Calculated properties

Compound  System  Theory  Remark  avg. bond length (stretching bonds) [Å]  k∥ (Cartesian, interatomic, along the bond) [eV/Å²]
amorphous SiO2 with 4.1 OH per nm²  band of the antisymmetric Hf-O stretch of O bonded to C and Hf (mixed with the O-C stretch of CH3 bonded to O; one mode per cell) at the reacting site before the step O-H* + O-Hf(OMe)3* → (O)2Hf(OMe)2* + MeOH (earlier: Hf(OMe)4 monomer binds at O-H and loses OMe as MeOH), 1.5 nm² cell  r²SCAN+rVV10  one small patch, and a learned potential made the glass  1.911  23.9